We ran r2SCAN meta-GGA on a Zn atom (neighbours O at 1.90 and 1.95 Å; nearest metal Ga at 2.82 Å; 1.78 Å from the defect) at an O vacancy with one H 3.4 Å away (charge 0; as H on metal; the missing O was bonded to 1 Ga and 3 Zn; the metals nearest to the vacant site are Zn at 1.8 Å, Ga at 1.8 Å, Zn at 2.9 Å, Zn at 3.4 Å and Zn at 3.4 Å) in In-Ga-Zn oxide (amorphous, 1:1:2 metal atomic ratio) (remark: a learned potential made the glass; this form is never the stable one in HSE06) and found that its s-projected atomic spin population (PAW sphere) is 0.058 electrons, its α minus β p-electron population in the atom's PAW sphere is 0.056 electrons and its d-orbital spin population in the atom's PAW sphere is 0.015 electrons.
We ran r2SCAN meta-GGA on an O atom (neighbours Ga at 1.84 Å (which has 4 O), Ga at 1.87 Å (4 O), Zn at 1.99 Å (3 O); 3.4 Å from the defect) at an O vacancy (charge +1; the missing O was bonded to 2 Ga and 2 Zn; nearest metals Zn at 1.8 Å, Zn at 1.8 Å, Ga at 2.1 Å, Ga at 2.4 Å and Ga at 3.5 Å) in amorphous Ga-Zn-O with Ga:Zn = 2:1 (remark: a learned potential made the glass; this form is never the stable one in HSE06) and found that its s-projected atomic spin population (PAW sphere) is 0.005 electrons and its α minus β p-electron population in the atom's PAW sphere is 0.035 electrons.
When an O atom (neighbours Ga at 2.01 Å (which has 5 O), Ga at 2.07 Å (4 O), Ga at 2.11 Å (3 O), In at 2.17 Å (6 O); 2.64 Å from the defect) at an O vacancy holding one H (charge 0; as H on metal; the missing O was bonded to 3 Ga; nearest metals Ga at 1.6 Å, Ga at 1.9 Å, Ga at 2.3 Å, In at 3.3 Å and In at 3.7 Å) in amorphous In-Ga oxide (In:Ga = 1:2) is calculated with r2SCAN meta-GGA (remark: a learned potential made the glass; it may ionize in a larger cell; this form is never the stable one in HSE06), the s-projected atomic spin population (PAW sphere) is 0.015 electrons and the α minus β p-electron population in the atom's PAW sphere is 0.090 electrons.
When an In atom (neighbours O at 2.04, 2.07, 2.10, 2.19 and 2.45 Å; nearest metal Zn at 2.87 Å; 6.17 Å from the defect) at an O vacancy holding one H (charge 0; as H on metal; the missing O was bonded to 2 In and 1 Zn; nearest metals In at 2.0 Å, Zn at 2.1 Å, In at 2.6 Å, Ga at 3.2 Å and Ga at 3.3 Å) in amorphous InGaZnO$_{4}$ cooled from the melt at 270 K/ps is calculated with HSE06 on r2SCAN geometries (remark: a learned potential made the glass; it may ionize in a larger cell; this form is never the stable one in HSE06), the s-projected atomic spin population (PAW sphere) is 0.007 electrons, the α minus β p-electron population in the atom's PAW sphere is 0.002 electrons and the d-orbital spin population in the atom's PAW sphere is 0.000 electrons.
We ran HSE06 on r2SCAN geometries on an O atom (neighbours Ga at 1.85 Å (which has 4 O), Ga at 1.95 Å (5 O), In at 2.13 Å (3 O); 2.87 Å from the defect) at an O vacancy (charge +1; the missing O was bonded to 1 In and 2 Ga; nearest metals In at 2.1 Å, Ga at 2.2 Å, Ga at 2.4 Å, Ga at 2.8 Å and Ga at 2.8 Å) in amorphous In-Ga oxide (In:Ga = 1:5) (remark: a learned potential made the glass; this form is never the stable one in HSE06) and found that its s-projected atomic spin population (PAW sphere) is 0.013 electrons and its α minus β p-electron population in the atom's PAW sphere is 0.067 electrons.
We ran r2SCAN meta-GGA on an O atom (neighbours Zn at 1.86 Å (which has 4 O), Ga at 1.86 Å (5 O), Ga at 1.88 Å (3 O); 3.26 Å from the defect) at an O vacancy holding one H (charge 0; as H on metal; the missing O was bonded to 2 Ga and 1 Zn; nearest metals Ga at 1.8 Å, Ga at 1.9 Å, Zn at 2.1 Å, Zn at 3.5 Å and In at 3.7 Å) in In-Ga-Zn oxide (amorphous, 1:4:1 metal atomic ratio) (remark: a learned potential made the glass; it may ionize in a larger cell; this form is never the stable one in HSE06) and found that its s-projected atomic spin population (PAW sphere) is 0.008 electrons and its α minus β p-electron population in the atom's PAW sphere is 0.052 electrons.
We ran r2SCAN meta-GGA on a Ga atom (neighbours O at 1.79, 1.87 and 1.94 Å; nearest metal Ga at 3.01 Å; 1.7 Å from the defect) at an O vacancy (charge +1; the missing O was bonded to 3 Ga; nearest metals Ga at 1.5 Å, Ga at 1.7 Å, Ga at 3.0 Å, Ga at 3.2 Å and Ga at 3.6 Å) in amorphous Ga-Zn-O with Ga:Zn = 5:1 (remark: a learned potential made the glass; this form is never the stable one in HSE06) and found that its s-projected atomic spin population (PAW sphere) is 0.041 electrons, its α minus β p-electron population in the atom's PAW sphere is 0.064 electrons and its d-orbital spin population in the atom's PAW sphere is 0.017 electrons.
We ran r2SCAN meta-GGA on a Ga atom (neighbours O at 1.78, 1.82 and 1.83 Å; nearest metal Zn at 2.65 Å; 1.9 Å from the defect) at an O vacancy with one H 4.2 Å away (charge 0; as H on metal; the missing O was bonded to 2 In and 1 Ga; the metals nearest to the vacant site are Ga at 1.9 Å, Zn at 1.9 Å, Zn at 2.3 Å, In at 3.1 Å and Ga at 3.8 Å) in amorphous In-Ga-Zn oxide (In:Ga:Zn = 1:3:2) (remark: a learned potential made the glass; this form is never the stable one in HSE06) and found that its s-projected atomic spin population (PAW sphere) is 0.032 electrons, its α minus β p-electron population in the atom's PAW sphere is 0.052 electrons and its d-orbital spin population in the atom's PAW sphere is 0.017 electrons.